Simulation summary

[r²SCAN with HSE06 band edges] Al7BN8 (Cm, monoclinic), sodium at the boron position (NaB), ordered alloy, at the chemical-potential limit that minimizes the defect formation energy, μ_Na = -0.03 eV and μ_B = -1.72 eV referenced to the elements (remark: the host itself is unstable; the chemical potentials are unsure; not converged with the cell's size; not checked against measurements): defect formation energy at the valence band maximum (q = -2) = 4.93 eV, defect formation energy E^f for a mid-gap Fermi level = -0.16 eV
[HSE06] wurtzite GaN, cobalt at the gallium position (CoGa), charge -1, spin 3/2, about C3v symmetry, nucleus: Co with 4 N at 2.02 to 2.03 Å, part of the defect and with the most spin (remark: transition-metal guests' couplings missed their lab check; the orbital term is left out, and may be large): A_iso(⁵⁹Co) = -118 MHz, anisotropic ⁵⁹Co hyperfine parameter b (A∥ = a + 2b) = -2.22 MHz
[r²SCAN on HSE06 geometries] beta-Si3N4, complex of aluminum at the silicon position and a nitrogen vacancy defect (AlSi–VN), charge -1, spin 1/2, on the N site with 3 Si at a mean 1.73 Å, about Cs symmetry, nucleus: N with 3 Si at 1.74 to 1.78 Å, 1.78 Å from the atom with the most spin: ¹⁴N quadrupole coupling constant e²qQ/h = -2.37 MHz, spin density integrated over the atom's Voronoi cell = 0.014 electrons
[PBE0-D3(BJ)] gaseous Ti(NMe2)3(OPh): r(Ti-N) between the central atom and the ligand = 1.882 angstrom, r(Ti-O) between the central atom and the ligand = 1.852 angstrom, intrinsic atomic orbital partial charge on the central titanium = 1.35 e, atoms-in-molecules (AIM) charge of the central Ti atom = 2.15 e
[r²SCAN+rVV10] biaxially strained H-covered Si(001)-(2×1), ε = +3.0%, reaction PH3(g) + H* → PH2* + H2(g) (exchange with a surface group; the two bonds swap partners) at a surface Si atom, surface cell area 2.51 nm² (remark: not checked against measurements): ΔE_ads before reaction (negative if bound) = -0.24 eV, E(separated products) − E(separated reactants) = -0.27 eV, E_rxn with the gaseous product still adsorbed, relative to the separated reactants = -0.29 eV, desorption energy E_des (gaseous product) = 0.02 eV
[RPBE//rev-vdW-DF2] reaction Ir(acac)3(g) + 15/2 H2(g) → Ir(s) + 6 CO(g) + 9 CH4(g), acac: acetylacetonate (remark: this method missed its lab check, putting depositions too far uphill): reaction energy (electronic) = -3.91 eV, ΔG at 200 °C with each gas at 1 bar = -9.07 eV, ΔG at 300 °C with each gas at 1 bar = -10.21 eV, ΔG at 400 °C with each gas at 1 bar = -11.31 eV
[r²SCAN-D4//PBE0-D3(BJ)] gas-phase reaction HfCl4(py) → HfCl4 + pyridine, py: pyridine (remark: not checked against measurements): bond strength as the dissociation enthalpy at T = 298 K = 90.7 kJ mol⁻¹
[PBE0-D3(BJ)//ωB97X-D3(BJ)] gas-phase dissociative ionization e⁻ + GaHMe2 → GaMe2⁺ + H + 2 e⁻ (remark: not checked against measurements): thermochemical reaction threshold ΔE(0 K) = 9.19 eV
[transition-state theory on rev-vdW-DF2//r²SCAN+rVV10 (no better than guessing on published processes)] bare Cu(111) surface relative to amorphous SiO2 with 4.1 OH nm⁻², initial uptake of (cyclopentadienyl)tris(dimethylamido)hafnium after the inhibitor benzenethiol (100 Pa; a layer with a one-molecule gap in each cell wherever it stays), 10 Pa precursor partial pressure (remark: this method missed its lab check on sticking probabilities; first steps on ideal surfaces, not a film's selectivity; one patch of a glass that a learned potential made; the limits are for a further step that takes 1 s or no time; the slab has a lower form; this approach missed its lab check on selectivity; uptake on Cu(111) is rough): lower bound on the base-10 logarithm of the uptake rate on Cu(111) relative to SiO2 at 150 °C = -34.0, lower bound on the base-10 logarithm of the uptake rate on Cu(111) relative to SiO2 at 250 °C = -28.8, upper limit of the log10 uptake-rate ratio Cu(111)/SiO2 at 150 °C = -23.3, upper limit of the log10 uptake-rate ratio Cu(111)/SiO2 at 250 °C = -20.1
[harmonic transition-state theory on rev-vdW-DF2] elementary step *HCl → *Cl + *H on the Al-terminated (100) surface of RuAl (remark: this method missed its lab check on barriers; no saddle was found on the path): log10(kf/s⁻¹) at 200 °C = 11.8, log10(kf/s⁻¹) at 300 °C = 12.2, log10(kf/s⁻¹) at 400 °C = 12.6, base-10 logarithm of the per-site reverse rate constant in s⁻¹ at 300 °C and unit coverages = -3.0, log10 of the probability of reaction per surface impingement from the gas at 300 °C = -0.1
[r²SCAN with HSE06 band edges] sellaite (MgF2), nitrogen at the fluorine position (NF), μi = μi(pure element) for every species (remark: not checked against measurements): defect formation energy E^f for a mid-gap Fermi level = 8.61 eV, most stable charge state with the Fermi level at midgap = 0.00 e
[detailed balance with unit sticking on optB88-vdW//rev-vdW-DF2] AlI adsorbed on Al/Co-terminated CoAl(110) (remark: the same calculation in rev-vdW-DF2 missed its lab check on binding energies): log10 k_des (s⁻¹) at 200 °C = -14.9, log10 k_des (s⁻¹) at 300 °C = -9.5, log10 k_des (s⁻¹) at 400 °C = -5.7